Computed values

amorphous SiO2 with 4.1 OH/nm², reaction O-H* + Ru(C6H6)(chd) → O-Ru(C6H6)(chd·H)* (Ru(C6H6)(chd) = (benzene)(1,3-cyclohexadiene)ruthenium) at a full inhibitor layer of acetic acid (bound by AcOH + OH* → C2H3O2* + H2O; 3.4 per nm²), less one molecule per cell,, 1.45 nm² cell; HSE06-D3(BJ)//r2SCAN+rVV10 (remark: not checked against measurements; a spectator ligand has slipped on or left its metal; an unconfirmed saddle; one patch of a glass that a learned potential made; the slab has a lower form); ETS − E(separated reactants) 1.00 eV; energy barrier with respect to the adsorbed state 1.80 eV; increase in TS energy caused by the inhibitor, relative to the uninhibited surface, each at its best site 1.33 eV
bare Ru(0001), reaction HfI4 → HfI3* + I* at a full inhibitor layer of ethanol (bound by EtOH → C2H5O* + ½ H2; 5.7 per nm²), 1.57 nm² cell; rev-vdW-DF2//r2SCAN+rVV10 (remark: not checked against measurements; from a constrained structure, not a true saddle; includes a rearrangement of the surface; other bonds change too; the inhibitors move aside, over an unknown barrier; the top may be a constrained point on the way into the layer); ETS − E(separated reactants) 0.73 eV; increase in TS energy caused by the inhibitor, relative to the uninhibited surface, each at its best site 5.67 eV
bare TiN(100), reaction [C4H10O3Si]H* + MoCl5 → [C4H10O3Si]MoCl4* + HCl at a full inhibitor layer of butyltrihydroxysilane (bound by Si(nBu)(OH)3 → SiC4H11O3* + ½ H2; 5.6 per nm²), 1.78 nm² cell; rev-vdW-DF2//r2SCAN+rVV10 (remark: not checked against measurements; from a constrained structure, not a true saddle); ETS − E(separated reactants) 4.88 eV
Mo (110), bare, reaction [C4H9S]* + Mo(cht)(CO)3 → [C4H9S]Mo(cht)(CO)2* + CO (Mo(cht)(CO)3 = tricarbonyl(cycloheptatriene)molybdenum) at a full inhibitor layer of butanethiol (bound by BuSH → C4H9S* + ½ H2; 5.9 per nm²), 1.54 nm² cell; rev-vdW-DF2//r2SCAN+rVV10 (remark: not checked against measurements; a higher saddle may lie on the way; a spectator ligand has slipped on or left its metal; from a constrained structure, not a true saddle; the products lie above the transition state); ETS − E(separated reactants) 2.23 eV
Co (0001), bare, reaction [C2H3O2]* + MoO2Cl2 → Cl* + [C2H3O2]MoO2Cl* at a full inhibitor layer of acetic acid (bound by AcOH → C2H3O2* + ½ H2; 6.8 per nm²), less one molecule per cell,, 1.47 nm² cell; rev-vdW-DF2//r2SCAN+rVV10 (remark: not checked against measurements; a lower path may exist; the top may be a constrained point on the way into the layer); ETS − E(separated reactants) -0.67 eV
Cu2O(100) slab with 5.6 bridge-bonded OH per nm² (native Cu oxide model), reaction O-H* + HfCl4 → O-HfCl3* + HCl at a full inhibitor layer of 3-hexyne (bound by hexyne + H* → C6H11*; 2.8 per nm²), less one molecule per cell,, 1.43 nm² cell; rev-vdW-DF2//r2SCAN+rVV10 (remark: not checked against measurements; an unconfirmed saddle; other bonds change too); ETS − E(separated reactants) -0.83 eV; energy barrier with respect to the adsorbed state 0.13 eV; increase in TS energy caused by the inhibitor, relative to the uninhibited surface, each at its best site -0.31 eV
amorphous Al2O3 with 7.2 OH/nm², reaction O-[C4H12NSi]* + AlMe2(OiPr) → O-AlMe(OiPr)* + [C4H12NSi]Me (AlMe2(OiPr) = isopropoxodimethylaluminium) at a full inhibitor layer of bis(dimethylamino)dimethylsilane (bound by SiMe2(NMe2)2 + H* → SiC4H12N* + C2H7N; 1.8 per nm²), 1.11 nm² cell; r2SCAN+rVV10 (remark: not checked against measurements; one patch of a glass that a learned potential made; the slab has a lower form); ETS − E(separated reactants) 0.71 eV; energy barrier with respect to the adsorbed state 2.67 eV; reaction energy to the adsorbed products, relative to the separated reactants -1.22 eV; reaction energy from the separated reactants to the separated products 0.14 eV
bare Cu(111), reaction RuO4 → RuO3* + O* at a full inhibitor layer of 1-hexyne (bound by BuCCH → C6H9* + ½ H2; 6.1 per nm²), 1.48 nm² cell; r2SCAN+rVV10 (remark: not checked against measurements; from a constrained structure, not a true saddle; the inhibitors move aside, over an unknown barrier; the top may be a constrained point on the way into the layer); ETS − E(separated reactants) -0.05 eV; increase in TS energy caused by the inhibitor, relative to the uninhibited surface, each at its best site 2.76 eV